At the DFT (PBEsol) level, the (110) face of ordered Ge<sub>0.5</sub>Si<sub>0.5</sub>O<sub>2</sub> (C222<sub>1</sub>) (15.2 Å thick) shows an ionization energy of 8.3 eV.
According to DFT (PBE), the point defect As<sub>S</sub> in a sheet of GaS (1-in-18 replacement) has a conduction band minimum below the vacuum level of 5.4 eV.
According to DFT (PBE), the (111) face of NaTl-type LiZn (7.1 Å thick) has a surface energy γ of 0.7 J m-2.
At the DFT (r2SCAN) level, Al<sub>6</sub>SbAs<sub>4</sub>P (Cm) shows a volume per atom of 23 Å^3/atom.
At the DFT (PBE) level, the (110) face of Cs<sub>2</sub>HgO<sub>2</sub> (I4/mmm) (12.8 Å thick) shows a surface energy γ of 0.1 J m-2.
At the DFT (r2SCAN) level, RuCo<sub>2</sub>NiSi<sub>8</sub> (P2/m) shows a DOS within ~0.4 eV of E<sub>F</sub> of 0.308 states/eV per atom.
According to DFT (PBE), the (110) face of LaIrP (I4<sub>1</sub>md) (7.3 Å thick) (remark: doubtful: it includes the strain energy of another functional's geometry) has a surface energy γ of 1.2 J m-2.
According to LAK, an isolated sheet of SnSSe (Cm) (thickness 1 layer) (remark: doubtful) has an ionization energy of 6.5 eV.